Formula	Symmetry	Method	U 6d orbital occupancy per atom	Centroid of the occupied U 6d PDOS (EF = 0) [eV]	U 5f orbital occupancy per atom	Centroid of the occupied U 5f PDOS (EF = 0) [eV]	Al 3p orbital occupancy per atom	Centroid of the occupied Al 3p PDOS (EF = 0) [eV]
U₄Al₇Si₅	I4/mmm, #139	r²SCAN	3.4	-3.46	3.0	-0.95	1.8	-3.35